First-principles data

Crystal & System & Method & Remark & Shortest Ti-Ti distance within the cluster [Å] & Shortest distance to a surface H atom [Å] & Net Bader charge on the cluster [e] & Net Hirshfeld spin moment on the cluster [μB] & Adhesion energy against the free cluster frozen in this shape (positive if bound) [eV] \\
\hline
5-atom Ti cluster on CH$_3$-terminated Si(111), with one CH$_3$ per top-layer Si atom & lowest heaped or upright form & r2SCAN+rVV10 & may include a change of the surface itself & 2.48 & 2.12 & 0.53 & 2.0 & 1.11 \\